DFT results

Within r2SCAN+rVV10, In2TeSe2 [C2] is found to have a net magnetization of 0.00 μB/atom. LiCaZnSiC6 [P3m1] was studied in r2SCAN meta-GGA, where its net magnetization equals 0.00 μB/atom. Within r2SCANh, triclinic Al15Ag16SbSe24S8 [No. 1] is found to have a net magnetization of 0.00 μB/atom. Ba2SiS3F2 [Pnma] was studied in r2SCAN+rVV10, where its net magnetization equals 0.00 μB/atom. Within HSE06 hybrid DFT, orthorhombic ordered Rb0.5K0.5TaTeO6 [No. 20] is found to have a net magnetization of 0.00 μB/atom. tetragonal CaSiP2 [No. 92] was studied in r2SCAN meta-GGA, where its net magnetization equals 0.00 μB/atom. rhombohedral In2Pt2YLi3 [No. 160] was studied in DFT (PBEsol), where its net magnetization equals 0.00 μB/atom. Within r2SCAN meta-GGA, tetragonal Ag6GeO8S [No. 141] is found to have a net magnetization of 0.00 μB/atom. tetragonal Sc8Mn3ZnO16 [No. 115] was studied in HSE06 hybrid DFT, where its net magnetization equals 0.00 μB/atom. orthorhombic ordered Rb2Ba0.5Ca0.5H4 [No. 53] was studied in r2SCAN meta-GGA, where its net magnetization equals 0.00 μB/atom. HfMo7 [Im-3m] was studied in r2SCAN meta-GGA, where its net magnetization equals 0.00 μB/atom. Pd8CuSb2 [Immm] was studied in r2SCAN meta-GGA, where its net magnetization equals 0.00 μB/atom. Within r2SCAN+rVV10, hexagonal Pd6Ge2S [No. 189] is found to have a net magnetization of 0.00 μB/atom. orthorhombic Ti2HfN3 [No. 65] was studied in r2SCAN meta-GGA, where its net magnetization equals 0.00 μB/atom. orthorhombic Y2Ge5 [No. 59] was studied in r2SCAN meta-GGA, where its net magnetization equals 0.00 μB/atom. Mg2SnO4 [P4122] was studied in r2SCAN+rVV10, where its net magnetization equals 0.00 μB/atom.